Calculated properties

r2SCAN predicts that Ba on Al's site in Ga7AlAs8 in F-43m (an ordered alloy) has a shortest Ba–As bond length, q = +1 of 2.88 Å, a Ba displacement from the ideal lattice site, charge state +1 of 1.11 Å, a shortest Ba–As bond length, q = 0 of 2.90 Å, a Ba displacement from the ideal lattice site, charge state 0 of 0.99 Å, a shortest Ba–As bond length, q = -1 of 2.93 Å and a Ba displacement from the ideal lattice site, charge state -1 of 0.97 Å.
r2SCAN gives dissolved In in CoSi2 in Fm-3m (rich limits set by the pure elements or spontaneous vacancies, ignoring other compounds) (remark: not checked against measurements) a Co-rich equilibrium activation enthalpy of interstitial diffusion, with its most stable site as the zero of energy of 4.39 eV and a Si-rich equilibrium activation enthalpy of interstitial diffusion, with its most stable site as the zero of energy of 3.77 eV.
r2SCAN+rVV10 with HSE06 band edges gives a Sn dopant on a S site (SnS) in rock salt lead sulphide (in the growth that favours it most, with chemical potentials relative to the elements of 0 eV for Sn and -1.34 eV for S) (remark: not checked against measurements) a defect formation energy of the +4 charge state for EF at the valence band edge of 0.70 eV, a defect formation energy of the +2 charge state for EF at the valence band edge of 1.49 eV, a defect formation energy of the +1 charge state for EF at the valence band edge of 1.95 eV and a defect formation energy of the 0 charge state for EF at the valence band edge of 2.00 eV.
PBEsol predicts that the band of the bend of CH bonded to two C and three Mo (mixed with the bend of CH bonded to two C, Mo and Pt; the 2nd highest in wavenumber of 4 such; one mode per cell) at the reacting site after the step Pt(MeCp)Me3 → Pt(MeCp)Me2* + Me* on clean Mo(110) (1.1 nm² cell) (remark: such values missed their lab check in r2SCAN+rVV10; other bonds also changed, which the equation doesn't show; the product may have lower forms) has a band position (harmonic approximation) of 1039 1/cm.
HSE06 on r2SCAN geometries predicts that an In atom (bonded to 5 O at 2.02 to 2.26 Å) in non-crystalline In–Ga–Zn oxide with [In]:[Ga]:[Zn] = 5:1:3 (defect-free, quenched sample 5) (remark: such values missed their lab check, which had only other elements; a learned potential made the glass) has a C_Q(¹¹⁵In) of -164 MHz.
optB88-vdW//rev-vdW-DF2 gives the I-loss step SiBrI2* → SiBrI* + I* on the ScSi(010) slab (Sc/Si-terminated, bulk cell edges c < a < b) (remark: the same calculation in rev-vdW-DF2 missed its lab check; further bonds break past the saddle) an activation barrier relative to the adsorbed reactant of 0.02 eV.
PBEsol on rescaled r2SCAN geometries gives an unsupported (111) film with a thickness of 1.04 nm, made of AuAl2 (purple gold) in Fm-3m (9 atomic layers, both faces Al-terminated and cut 0.87 Å above the next Au layer, 300 K, current along [10-1]) (remark: not checked against measurements) a ballistic conductance divided by width (Gb/W) of 9.51 G₀/nm, a ballistic conductance per unit cross-sectional area of 0.709 ×10¹⁵ S/m², a ratio of ballistic conductance per cross-sectional area to that of the bulk of 0.988 and a σ/σ_bulk in the constant relaxation time approximation with τ = τ_bulk of 0.654.
r2SCAN+rVV10 predicts that polar orthorhombic (Pca21) ZrO2 with Sr on 3.12% of the cation sites, compensating vacancies on 1.56% of the O sites and uncompensated vacancies on 1.56% of the O sites (stress-free, one quasi-random Zr31SrO62 cell) has a volume/cation of 34.06 Å³ and an average polar anion displacement relative to the fluorite structure of 0.282 Å.
TASK on r2SCAN+rVV10 geometries predicts that a shorted capacitor of polar (Pca21) Hf0.5Zr0.5O2 (001) between W(110) electrodes (8 cation planes thick, ordered alloy, bcc W strained to fit the film, abrupt single-domain model, polarization counted from cubic fluorite, with Ti in place of all the outermost cations at its top interface, polarized toward the top interface) (remark: not checked against measurements) has a change in conduction band offset at the top electrode relative to the stoichiometric interface of 0.21 eV.
r2SCAN+rVV10 predicts that polar orthorhombic (Pca21) ZrO2 with La on 12.5% of the cation sites and W on 6.25% of the cation sites (stress-free, one quasi-random Zr26La4W2O64 cell, uniform polarization reversal through the tetragonal structure) (remark: not checked against measurements; the path passes a structure below both polar states; probably an upper bound; the tetragonal structure is distorted) has a ferroelectric switching energy barrier of 7.1 meV per formula unit.
r2SCAN+rVV10 predicts that the etch reaction LaCl3(s) + 2 CH3OH(g) → LaCl(OCH3)2(g) + 2 HCl(g) of LaCl3 (bulk) in P63/m has an overall ΔE per removed atom of 4.53 eV.
harmonic transition-state theory on optB88-vdW//rev-vdW-DF2 gives the reaction Mo((CH3)3CN)2(N(CH3)2)2* → Mo((CH3)3CN)2(N(CH3)2)* + N(CH3)2* on Si-terminated Mo5Si3(110) (remark: the same calculation in rev-vdW-DF2 missed its lab check on barriers; the barrier may be far too high, as the top wasn't joined to the reactant; no saddle, as the path falls straight to the products) a log10(k1/s⁻¹), forward step, T = 200 °C of 7.9, a log10(k1/s⁻¹), forward step, T = 300 °C of 8.6, a log10(k1/s⁻¹), forward step, T = 400 °C of 9.1, a log₁₀(k_−1/s⁻¹), reverse step, per site with θ = 1 for each reacting adsorbate, T = 300 °C of -2.0 and a log10 of the reactive sticking coefficient at 300 °C of 0.0.
ωB97M-V//ωB97X-D3(BJ) gives the gas-phase dissociation YPhCl2⁻ (rearranged) → YPhCl + Cl⁻ (remark: not checked against measurements) a dissociation energy (T = 0 K) of 2.99 eV.
RPBE on rescaled r2SCAN geometries predicts that a free-standing [110] nanowire (d = 1.18 nm) of OsSi (osmium monosilicide) in Pm-3m (36 atoms per repeat, as Os18Si18) (remark: this method missed its lab check on elements' work functions) has a WF of 4.70 eV.
DD-PBE0 on HSE06 geometries predicts that a Cr dopant on an Al site (CrAl) in α-aluminium oxide (charge -2, spin 5/2, about C3 symmetry, nucleus: Al with 6 O at 1.78 to 2.02 Å, 3.01 Å from the atom with the most spin, mean of 3 alike) has a ²⁷Al quadrupolar coupling constant of -6.19 MHz and a ∫(ρ↑ − ρ↓) dV over the atom's Voronoi cell of 0.008 electrons.
LAK on r2SCAN geometries gives a Ga atom (bonded to 4 O; 2.96 Å from the defect) at an O vacancy (charge +2; the missing O was bonded to 3 Ga; nearest metals Ga at 1.9 Å, Ga at 2.2 Å, Ga at 2.9 Å, Ga at 3.0 Å and Ga at 3.2 Å) in Ga2O3 in the amorphous state (remark: such values missed their lab check; a learned potential made the glass; includes a lasting rearrangement of the glass) a ⁷¹Ga quadrupole coupling C_Q (eQV_zz/h) of 19.0 MHz.
B3LYP-D4/C-PCM predicts that the aqueous cleavage of the Si-C bond of Si(OH)2-CH2 in the ring Si(OH)2CH2(SiH2CH2) (a cluster model of SiC or SiCO) by acid hydrolysis with H3O⁺ (3 further explicit waters, etchant at 1 mol/L, direct path with no adduct) (remark: this method missed its lab check; probably too high, as the hydronium must stay beside the bond) has a Gibbs free energy increase at 25 °C between the two points that define the ωB97M-V barrier of 111.1 kJ mol⁻¹.
HSE06 gives the C-Ca pair (CO–CaZr) in monoclinic zirconium oxide (charge -1, spin 1/2, on the O site with 3 Zr at a mean 2.09 Å, about C1 symmetry, nucleus: O with 3 Zr at 2.04 to 2.16 Å, 2.74 Å from the atom with the most spin) an isotropic hyperfine parameter a for ¹⁷O of -8.20 MHz, a ¹⁷O dipolar hyperfine coupling T (A∥ = a_iso + 2T) of -3.80 MHz, a ∫(ρ↑ − ρ↓) dV over the atom's Voronoi cell of 0.030 electrons, a net s-electron spin within the atom's projector augmented-wave sphere of 0.001 electrons and a p-orbital spin population in the atom's PAW sphere of 0.017 electrons.
r2SCAN+rVV10 predicts that antipolar orthorhombic (Pbca) ZrO2 with La on 6.25% of the cation sites and compensating vacancies on 1.56% of the O sites (clamped to the polar phase's (001) plane at 0% biaxial strain, in its own lowest orientation, one quasi-random Zr30La2O63 cell) (remark: not checked against measurements) has a minimum pseudocubic lattice parameter of 5.087 Å, a middle pseudocubic lattice parameter of 5.115 Å and a longest pseudocubic axis of 5.300 Å.
HSE06 predicts that Ge on Al's site next to Zn on Al's site in wurtzite AlN in P63mc (charge +1, spin 1/2, about C1 symmetry, nucleus: N with 3 Al at 1.90 Å and 1 Zn at 2.22 Å, with the most spin) has a ¹⁴N HFC principal value Aii (lowest in magnitude) of -11.6 MHz, a ¹⁴N principal hyperfine coupling constant (middle by magnitude) of -11.6 MHz, a largest-magnitude principal component of the nitrogen-14 hyperfine interaction of 76.3 MHz and a core-polarization contribution to the ¹⁴N isotropic hyperfine coupling constant of -29.2 MHz.
HSE06 on r2SCAN geometries predicts that an O atom (bonded to 4 Zn; 3.70 Å from the defect) at interstitial H (charge +1; as a hydroxyl; nearest metals Zn at 2.4 Å, Zn at 2.6 Å, Ga at 2.6 Å, In at 2.8 Å and Ga at 2.8 Å) in amorphous In-Ga-Zn oxide (In:Ga:Zn = 1:1:2) (remark: such values missed their lab check; a learned potential made the glass) has a nuclear quadrupole coupling constant C_Q of ¹⁷O of 1.95 MHz.
ωB97X-D3(BJ) gives the product complex in the IrCl2 + SiCl4 abstraction channel of the gas-phase IrCl3 + SiCl3 reaction (quartet) a d(Ir–Cl) for the bond broken by the reaction of 3.44 Å, a Mayer bond order of the reaction's scissile Ir–Cl bond of 0.06, a r(Si–Cl) for the bond made in the reaction of 2.02 Å and a Mayer bond order of the new Si–Cl bond made by the reaction of 1.20.
harmonic transition-state theory on RPBE//rev-vdW-DF2 gives Rh(hfac)(CO)2* → Rh(CF3C(O)CC(CF3)O)(CO)2* + H* on Rh(211) at 5.6 O per nm² precoverage (1.78 nm² cell, hfac: hexafluoroacetylacetonate) (remark: may be too fast, as any rise to the separated fragments isn't counted) a common logarithm of the reaction probability per surface collision from the gas phase at 300 °C, layer blocking not included of -24.8.
r2SCAN predicts that a vacancy of Sb next to interstitial H in zinc-blende GaSb in F-43m (in its lowest form at each charge) (remark: not checked against measurements) has a relaxation volume for q = +2, EF at the VBM of 17.0 Å³, a relaxation volume at charge +2, Fermi level at the bottom of the conduction band of 62.3 Å³, a change in formation energy per unit tensile biaxial strain in the (001) plane for charge state +2 with the Fermi level at the valence band maximum of -65 meV/%, a strain sensitivity of the defect formation energy under [110] uniaxial tensile stress, signed minimum over orientations (q = +2, Fermi level at VBM) of -35 meV/% and a maximum strain derivative of the defect formation energy over orientations, uniaxial tension along [110], charge state +2, Fermi level at the VBM of -29 meV/%.